Rh2In9 [P21/c]
functional: r2SCAN, from the optical spectrum
free-carrier plasma energy: 3.38 eV